Simulation summary

Q: What does r2SCAN give for interstitially incorporated O close to where the SiO2 film meets the 4H-SiC(11-20) substrate (on the amorphous SiO2 side of interface 2 at 0.4 Å, 1 C + 2 Si neighbours in the 0 state and 2 Si in the -2 state) (remark: one site in one model; its rebonding leaves an atom further out short of a bond; its depth differs with its charge; the same calculation in HSE06 missed its lab check)?
A: The effective electron correlation energy, U_eff, of the defect in charge state -1 is 0.39 eV.